Calculated properties

MoBr4 + SiCl3 → MoBr3 + SiBrCl3 (abstraction, gas phase) by ωB97X-D3(BJ) -> first reactant's reacting Mo–Br bond length 2.36 angstrom, Mayer bond order of the reacting Mo-Br bond in the first reactant 1.17, Hirshfeld stockholder charge of the first reactant's molybdenum atom 0.49 e
pre-reactive complex in the gas-phase reaction of MoO2Br2 with Si(NH2)4 to give MoO2(NH2)Br and SiBr(NH2)3, singlet; second reactant: a molecular model of an amino group; surface modeled: silicon nitride by ωB97X-D3(BJ) -> molybdenum–bromine distance for the bond that the reaction cleaves 2.52 angstrom, Mo-Br Mayer bond order (bond broken by the reaction) 0.87, silicon–nitrogen distance for the bond that the reaction cleaves 1.77 angstrom, Si-N Mayer bond order (bond broken by the reaction) 1.00, Mo-N bond distance (bond that forms during the reaction) 2.39 angstrom, bond order (Mayer) of the Mo–N bond formed on going from reactants to products 0.34
transition structure for formation of MoO2(CH3)Br and Ga(CH3)2Br via gas-phase ligand exchange of MoO2Br2 with Ga(CH3)3, reaction path with spin multiplicity 1 by ωB97X-D3(BJ) -> bond-breaking Mo···Br distance 2.41 angstrom, Mayer bond order (MBO) of the Mo–Br bond being broken 1.07, bond-breaking Ga···C distance 2.04 angstrom, Mayer bond order (MBO) of the Ga–C bond being broken 0.79, distance between the Mo and C atoms of the bond being made 2.89 angstrom, Mayer bond order of the developing molybdenum–carbon bond 0.30